Simulation summary

compound  symmetry  functional  result
MnIn2SnO6  R3  r²SCAN+U  average on-site IFC (Mn) 135 N/m; average on-site IFC (In) 259 N/m; average on-site IFC (Sn) 409 N/m; average on-site IFC (O) 190 N/m
HgZnSe2  Pna21  r²SCAN+rVV10  average on-site IFC (Hg) 70 N/m; average on-site IFC (Zn) 98 N/m; average on-site IFC (Se) 127 N/m
Cu2 Hg1 Se4 Si1  Pmn2₁  r2SCAN  average on-site IFC (Cu) 61 N/m; average on-site IFC (Hg) 62 N/m; average on-site IFC (Si) 216 N/m; average on-site IFC (Se) 138 N/m
Dy2 S4 Sr1  Pnma  r2SCAN  average on-site IFC (Sr) 64 N/m; average on-site IFC (Dy) 139 N/m; average on-site IFC (S) 103 N/m